Computed values

r2SCAN+SOC gives a neutral Te-on-Ge antisite (TeGe) in LaAgGeTe3 [P2_1/m, monoclinic] (24-atom cell, from the pure elements) (remark: doubtful: it includes the strain energy of another functional's geometry) a formation energy of 1.25 eV.
hybrid DFT (HSE06) predicts that Sb incorporated on the P sublattice (SbP) in Mg3Pb3P2TeO14 [P321, trigonal] (1 in 4) (remark: doubtful: it includes the strain energy of another functional's geometry) has a substitution energy of 5.73 eV.
mTASK predicts that a sheet of Sb6Se2Te7 [Cm] (1 layer) (remark: doubtful) has an electron affinity of 3.56 eV.
DFT-PBEsol gives Co3PtPd2 [P3m1, trigonal] an elastic constant C13 of 136.1 GPa, an elastic constant C33 of 397.9 GPa, an elastic constant C44 of 84.89 GPa, a largest spin moment on one atom of 1.960 μB and a Poisson's ratio (Hill average) of 0.303.
hybrid DFT (HSE06) predicts that ordered MnAl1.5Ga1.5 [C222, orthorhombic] has a density of states within about 0.4 eV of the Fermi level of 0.355 states/eV per atom, a spin polarisation near the Fermi level of -14.91 % and a largest spin moment on one atom of 4.093 μB.
hybrid DFT (HSE06) predicts that Te substituting for Se (next to 1 Ca and 5 La) in CaLa4Se5 [I4/m] (1 in 15) has a density of states within about 0.4 eV of the Fermi level of 0.395 states/eV per atom.
SevenNet-0 (machine-learned potential) predicts that K2LiHgF6 [Fm-3m, cubic] has a volume of 15.3 Å³ per atom.
HSEsol+SOC predicts that CaYIrZn [C2, monoclinic] has a density of states within about 0.4 eV of the Fermi level of 0.513 states/eV per atom.
DFT-PBEsol gives LaAu [Pnma] a formation energy of -0.80 eV per atom.
r2SCAN+rVV10 predicts that Pd substituting for Ni in Rb2Co2NiS4 [Fmmm] (1 in 4) has a calculated widest gap near the Fermi level of 0.455 eV and a calculated gap between filled and empty levels of 0.455 eV.
DFT (r2SCAN) gives Ni incorporated on the Au sublattice (NiAu) (site 3 of 3) in Pd2Au5Zn [Pbam, orthorhombic] (1 in 20) a substitution energy of 0.57 eV.
hybrid DFT (HSE06) predicts that a (11-20)-oriented La2CuZnSi2 surface [P-6m2, hexagonal] (8.3 Å film) has a density of states within about 0.2 eV of the Fermi level of 0.595 states/eV per atom.
mTASK gives Cl substituting for O (4-fold site) in BaCaRu2O8 [P-1] (1 in 24) a net spin moment of the cell of 11 μB and a largest spin moment on one atom of 1.182 μB.
DFT-PBEsol predicts that Al incorporated on the Ir sublattice (AlIr) in IrMoO5 [Amm2, orthorhombic] (1 in 4) has a substitution energy of -5.35 eV.
LAK predicts that In4AlGaP2Bi4 [C222, orthorhombic] has a calculated band gap of 0.00 eV.
hybrid DFT (HSE06) predicts that the (001) surface of alpha-NaVO3 [C2/c] (11.1 Å film) has a mean distance to the nearest neighbour of 1.796 Å, a distance between the film's outermost nuclei of 9.863 Å and a shortest distance between two atoms of 1.606 Å.
EV93 predicts that a (110)-oriented MnSn4Te5 surface [I4, tetragonal] (13.8 Å film) (remark: not the ground state) has a net magnetic moment of 0.50 μB per atom.
PBEsol+D3(BJ) predicts that a (010)-oriented SrCuBiS3 surface [P2_1/m, monoclinic] (5.9 Å film) has an ionization potential of 4.31 eV.
r2SCAN+rVV10 gives a neutral In-site vacancy (VIn) (site 1 of 2) in Sc3In3Ga2N8 [C2/m, monoclinic] (48-atom cell) a net spin moment of the cell of 3 μB and a largest spin moment on one atom of 0.501 μB.
DFT (r2SCAN) gives Cd incorporated on the Al sublattice (CdAl) in Y3Zn9Al2 [C2/m, monoclinic] (1 in 4) a lattice constant a of 13.44 Å, a lattice constant b of 9.227 Å, a lattice constant c of 4.258 Å, a mean distance from the doped site to its 8 nearest neighbours of 2.790 Å and a change in volume per atom of 0.984 %.
r2SCAN+SOC predicts that a (110)-oriented ordered Ag2Te0.5Se2.5 surface [I4/m, tetragonal] (12.3 Å film) has a density of states within about 0.2 eV of the Fermi level of 0.487 states/eV per atom.
DFT (LDA) predicts that the (100) surface of MgMnGe [P4/nmm] (7.7 Å film) has a work function of 4.24 eV.
DFT-PBEsol gives a (001)-oriented MnSb2 surface [Pa-3, cubic] (6.5 Å film) a net magnetic moment of 0.79 μB per atom.
PET-OMat-S (machine-learned potential) gives BaCaCuN [Cmcm] a bulk modulus of 40 GPa.
hybrid DFT (HSE06) predicts that Au incorporated on the Y sublattice (AuY) (site 4 of 4) in Ba3Y4O9 [R3, rhombohedral] (6.25% Au) has a calculated gap between filled and empty levels of 2.323 eV, a net spin moment of the cell of 2 μB and a largest spin moment on one atom of 0.910 μB.
PET-OMat-S+D3(BJ) (machine-learned potential) predicts that a neutral Te-site vacancy (VTe) (next to 1 In, 2 La and 3 Sr) in Sr2LaInTe4 [P2/m, monoclinic] (32-atom cell, from the pure elements) has a formation energy of 3.88 eV.
DFT-PBEsol gives a (100)-oriented Co2NiCu surface [I-4m2, tetragonal] (7.0 Å film) a surface energy of 2.55 J/m².
r2SCAN+D3(BJ)-ATM+SOC predicts that Sb incorporated on the Ca sublattice (SbCa) in CaTi2O4 [Cmcm, orthorhombic] (1 in 6) (remark: doubtful: it includes the strain energy of another functional's geometry) has a substitution energy of 7.51 eV.
DFT-PBEsol gives a neutral P-site vacancy (VP) (next to 1 Al and 3 In) in In2AlP3 [C222, orthorhombic] (24-atom cell) (remark: doubtful) a net spin moment of the cell of 0.430 μB and a largest spin moment on one atom of 0.043 μB.
mTASK gives a (101)-oriented ZrTa2Al4 surface [I4/mmm, tetragonal] (4.2 Å film) a density of states within about 0.2 eV of the Fermi level of 0.692 states/eV per atom.
DFT (r2SCAN) gives a (110)-oriented Ti4AuZn surface [P4/mmm, tetragonal] (6.4 Å film) a mean distance to the nearest neighbour of 2.695 Å, a distance between the film's outermost nuclei of 4.610 Å and a shortest distance between two atoms of 2.590 Å.
HISS gives a (11-20)-oriented MgCd4S3Se2 surface [R3m, rhombohedral] (6.3 Å film) a calculated band gap of 3.10 eV.